Simulation summary

crystal  space group  case  method  result
ordered AlP₀.₄As₀.₆  I-4m2, no. 119  -  HSE  theoretical smallest direct gap 2.240 eV
ordered Si₀.₃₇₅Ge₀.₆₂₅O₂  P1, no. 1  at 6 GPa  HSE12  theoretical band gap 6.74 eV